{"formula": "molybdenum nickel silicide MoNiSi2", "sg": "P4/nmm", "xc": "hybrid DFT (HSE06)", "elastic constant C33 [GPa]": 338.7, "elastic constant C44 [GPa]": 144.2, "Poisson's ratio (Hill average)": 0.253, "longitudinal speed of sound in a polycrystal [km/s]": 7.497, "transverse speed of sound in a polycrystal [km/s]": 4.314, "elastic Debye temperature [K]": 610.0}
{"formula": "sodium copper selenide NaCuSe", "sg": "Cmcm", "xc": "r²SCAN+D3(BJ)-ATM", "static dielectric constant": 9.9}
{"formula": "TaNbCN", "sg": "Pmn21", "xc": "DFT (r2SCAN)", "density of states within about 0.2 eV of the Fermi level [states/eV per atom]": 0.344}
{"formula": "Ag-Cu-Ga compound AgCuGa2", "sg": "I4/mmm", "xc": "DFT (PBEsol)", "volume [Å³ per atom]": 15.0}
{"formula": "Y-Zr-Al compound YZr3Al8", "sg": "R3m", "xc": "DFT (r2SCAN)", "lattice constant a [Å]": 5.361, "lattice constant c [Å]": 26.33, "density [g/cm³]": 4.397, "mean distance to the nearest neighbour [Å]": 2.815}
{"formula": "Cd2ZnSeTe2", "sg": "Imm2", "xc": "DFT (PBEsol)", "computed smallest direct gap [eV]": 0.541}
{"formula": "rubidium potassium calcium hydride RbKCaH4", "sg": "I4mm", "xc": "r²SCAN+D3(BJ)", "formation energy [eV per atom]": -0.46}
{"formula": "cesium indium bromide CsInBr2", "sg": "C2/c", "xc": "PET-OMat-S (machine-learned potential)", "remark": "doubtful: it relaxed to a cell whose proportions differ from the given one's by over 8%", "lowest optical phonon at the zone centre (negative if imaginary) [cm⁻¹]": 24.40}
{"formula": "Ir2CrGaO8", "sg": "Immm", "xc": "DFT (PBEsol)", "volume [Å³ per atom]": 10.1}
{"formula": "SrP2O6", "sg": "P-31m", "lab value": "SrP2O6 (amorphous): optical gap = 6.8 eV (metaphosphate glass, thin sample, edge at 180 nm, VUV transmission edge)", "xc": "DSH", "computed band gap [eV]": 9.61}
{"formula": "platinum silicide Pt3Si2", "sg": "P-3m1", "xc": "DFT (r2SCAN)", "resistivity times mean free path, ρλ (along c) [10⁻¹⁶ Ω m²]": 11.96}
{"formula": "cesium bismuth oxide Cs2Bi2O5", "sg": "P1", "xc": "BEEF-vdW", "remark": "doubtful", "hole mass (harmonic mean over directions) [m_e]": 2.544}
{"formula": "barium cadmium bismuth hydride BaCdBiH", "sg": "P3m1", "xc": "LAK", "electron effective mass [electron masses]": 0.08}
{"formula": "TaMo4N5", "sg": "Amm2", "xc": "MACE-MPA-0 (machine-learned potential)", "volume [Å³ per atom]": 10.1}
{"formula": "Ca-Au-Al compound CaAuAl6", "sg": "P4/mmm", "xc": "hybrid DFT (HSE06)", "lowest optical phonon at the zone centre (negative if imaginary) [cm⁻¹]": 91.50}
{"formula": "MgCd2S2Te", "sg": "P3m1", "case": "at p = 1.5 GPa", "xc": "HISS", "computed band gap [eV]": 1.35}